First-principles data

- 4H-SiC (space group P63mc), F on C's site next to a vacancy of Si, on the hexagonal site of Si and the quasi-cubic site of C, net spin 2 μB at charge +1 and 1 μB at charge 0, in a metastable form at charge 0: r2SCAN meta-GGA (remark: the carrier changes its orbital on the way; such barriers missed their lab check, and real ones can be far lower) Marcus activation energy for electron capture by the defect in charge state +1 0.65 eV, classical hole-capture energy barrier from the crossing of the configuration-coordinate curves, initial charge 0 1.02 eV, nonradiative hole capture barrier in the Marcus approximation, charge state 0 before capture 0.91 eV